First-principles data

Formula; Symmetry; Method; Mean density of states in a window of roughly ±0.2 eV centred on E_F [states/eV per atom]; Mean magnitude of the group velocity on the Fermi surface [10⁵ m/s]; ħω_p (directional average) [eV]; Bare in-plane plasma frequency ω_p,ab [eV]; Bare c-axis plasma frequency ω_p,c [eV]; Bulk resistivity × MFP, directional mean [10⁻¹⁶ Ω m²]
kotulskite (PdTe); P63/mmc; DFT (PBEsol); 0.508; 5.911; 5.910; 5.371; 6.862; 9.332